PBEsol+SOC run on tetragonal Ni2MoZrSi4 [P4mm] finished: computed energy gap = 0.0 eV
DD-r2SCANH run on tetragonal MnKCsCl4Br2 [I-4m2] finished: computed energy gap = 2.3 eV
DFT-PBEsol run on monoclinic NbAlLu2O7 [Cm] finished: computed energy gap = 4.1 eV
DFT (LDA) run on orthorhombic ordered Sb2Se0.5Te2.5 [Imm2], under 1.5 GPa pressure finished: computed energy gap = 0.0 eV
DFT-HSE06 run on Zr2VAl3 [R-3m], spins alternating (10-11) planes finished: computed energy gap = 0.0 eV
DFT-r2SCAN run on TiAl3Cu12 [Fmm2], +1% uniaxial strain along [100] finished: computed energy gap = 0.0 eV
r2SCAN+D4 run on triclinic C8H7BrO2 [P-1], under 6 GPa pressure finished: computed energy gap = 2.2 eV
DFT-HSE06 run on ZrMo3Se2Te6 [P3m1] finished: computed energy gap = 0.0 eV
DFT-HSE06 run on trigonal ZnAsP [P3m1] finished: computed energy gap = 0.0 eV
GLLB-SC run on cyclododecasulfur (elemental sulfur), under 6 GPa pressure finished: computed energy gap = 2.4 eV [experiment: S (native sulfur, Fddd) at ambient pressure: band gap = 2.6 eV (approximate)]
HSEsol run on trigonal Al5GaAs4Sb2 [P3m1], applied [0001]–[1-100] shear of +1.8% finished: computed energy gap = 0.5 eV
PBEsol+DMFT run on ScNiC2 [P4/nmm] finished: computed energy gap = 0.0 eV
DFT-PBEsol run on tetragonal Zr3Sr4O10 [I4/mmm], under uniaxial strain of +2% in the [110] direction finished: computed energy gap = 3.1 eV
MS2 run on rhombohedral CSi5 [R32] finished: computed energy gap = 0.6 eV
DFT-PBEsol run on MoFe8 [I4/mmm] finished: computed energy gap = 0.0 eV
DFT-PBEsol run on cubic Au3Mo4O12 [Im-3] finished: computed energy gap = 0.0 eV
HISS run on tetragonal InAg6Sb [I4/mmm] finished: computed energy gap = 0.0 eV
LAK run on tetragonal Ti2SrPbO6 [P4/mmm], under 6 GPa pressure finished: computed energy gap = 2.5 eV [experiment: Pb0.5Sr0.5TiO3 (alloy): optical gap = 3.55 eV (film)]
DFT-PBEsol run on orthorhombic RhV [Cmmm], -2.25% [010] uniaxial strain, lateral dimensions fixed finished: computed energy gap = 0.0 eV
r2SCANh run on orthorhombic CuLaBaS2Se [Cmcm] finished: computed energy gap = 2.1 eV
evGW0@r2SCAN run on orthorhombic elemental chlorine [Cmce] finished: computed energy gap = 7.0 eV
DD-PBE0 run on orthorhombic Sr2C3 [Pnnm] finished: computed energy gap = 2.2 eV
DFT-HSE06 run on tetragonal copper zinc tin sulphide [P-42c] finished: computed energy gap = 1.3 eV
DFT-HSE06 run on tetragonal SnAl4GeTe2 [I-4], +2.4% [110] uniaxial strain, lateral dimensions fixed finished: computed energy gap = 1.4 eV